Calculated properties

Q: What does r2SCAN meta-GGA give for Zr on a Hf site at the (-111) twin boundary of monoclinic HfO2 (substituting on the most open Hf site, charge 0, one solute atom per 1.32 nm²) (remark: not checked against measurements)?
A: The segregation energy from a substitutional site in bulk HfO2 (negative if bound) is -0.05 eV.